Simulation summary

* B2 ScPt (221): r²SCAN+rVV10 surface energy 1.69 J/m²
* Sc4AgZn3 (104) (space group P4/mmm): r²SCAN surface energy 1.40 J/m²
* La2YO3 (10-12) (space group P-3m1): r²SCAN+rVV10 surface energy 1.10 J/m²
* Mg8Hg16Cd7SnS32 (114) (space group I-42m): r²SCAN surface energy 0.32 J/m²
* CuSbTe (100) (space group C2/m): r²SCAN+rVV10 surface energy 0.18 J/m²
* TiV2C2 (space group Immm), (001) surface: r²SCAN surface energy 3.04 J/m²
* Ta11MoSi24 (111) (space group C2): r²SCAN surface energy 2.08 J/m²
* Sr3CuGe2 (102) (space group Pnma): r²SCAN+rVV10 surface energy 0.75 J/m²
* wurtz-stannite AgCd2GaS4 (100): r²SCAN surface energy 0.43 J/m²
* Al5Ge (010) (space group Cmmm): PBEsol surface energy 0.89 J/m²
* LiNdBi (210) (space group Pnma): r²SCAN+rVV10 surface energy 0.88 J/m²
* MgGa2GeN4 (010) (space group Pmn21): r²SCAN+rVV10 surface energy 2.02 J/m²
* MgZnTi2O6 (01-15) (space group R3): r²SCAN+rVV10 surface energy 1.45 J/m²
* MgPdF6 (space group R-3), (0001) surface: r²SCAN+rVV10 surface energy 0.84 J/m²
* Mg2AgGa3 (101) (space group Cmcm): r²SCAN surface energy 0.57 J/m²
* Ag3BiTe4 (110) (space group C2/m): r²SCAN+rVV10 (remark: perhaps lowered by a distortion) surface energy 0.43 J/m²
* CuMg7Sc16O32 (210) (space group P-43m): r²SCAN (remark: may be polar) surface energy 1.70 J/m²
* Sn2NbAsP6O24 (space group R3), (10-11) surface: r²SCAN surface energy 1.08 J/m²
* Pt5Zn6 (101) (space group Immm): r²SCAN surface energy 1.43 J/m²
* wolframite-type NiMoO4 (120): r²SCAN surface energy 0.89 J/m²
* GdPdIn (space group Pnma), (101) surface: r²SCAN surface energy 1.19 J/m²
* CoIrBe2 (space group Fm-3m), (111) surface: r²SCAN surface energy 2.66 J/m²
* KLaTe4 (001) (space group P4/nbm): r²SCAN surface energy 0.26 J/m²
* Zr4SiAs (332) (space group P4/mcc): r²SCAN surface energy 1.95 J/m²